Simulation summary

MACE-MPA-0 (machine-learned potential) predicts that CrRu8 (space group I4/mmm) has a Hill shear modulus of 190.2 GPa, a Hill-averaged Young's modulus of 472.8 GPa, an elastic stiffness coefficient c$_{11}$ of 583.7 GPa, an elastic stiffness coefficient c$_{12}$ of 123.1 GPa, an elastic stiffness coefficient c$_{13}$ of 214.4 GPa and an elastic stiffness coefficient c$_{33}$ of 484.5 GPa.